Calculated properties

Er on Si's site in 3C-SiC (space group F-43m) (charge -1, no free-carrier scattering, 1e20 defects/cm³, 300 K, relaxation-time approximation) was studied in r2SCAN + T-matrix and Boltzmann transport (remark: this method missed its lab check on dopants that give free carriers; the defect's scattering is probably a little low), where its upper cutoff frequency for 50% of the cumulative phonon thermal conductivity equals 5.8 THz and its phonon mean free path at 50% cumulative thermal conductivity equals 84 nm.